Calculated properties

Compound; System; Functional; Remark; ²H quadrupolar coupling constant (C_Q) [MHz]; EFG tensor asymmetry
amorphous InGaZnO4 of low density (5.53 g/cm³); "H atom (neighbours Ga at 1.60 Å (which has 3 O), In at 2.15 Å (5 O); nearest O at 2.61 and 2.71 Å) at an O vacancy holding one H (charge +1; as H on metal; the missing O was bonded to 1 In and 2 Ga; nearest metals Ga at 1.7 Å, In at 2.2 Å, Ga at 2.5 Å, Zn at 3.0 Å and Ga at 3.5 Å)"; LAK on r2SCAN geometries; "such values missed their lab check, which had only other elements; a learned potential made the glass"; 0.074; 0.20